DFT results

rMS-RPBEl predicts that Sr2Cu3Ge [#166] (remark: doubtful: it includes the strain energy of another functional's geometry) has an energy of formation of -0.03 eV per atom.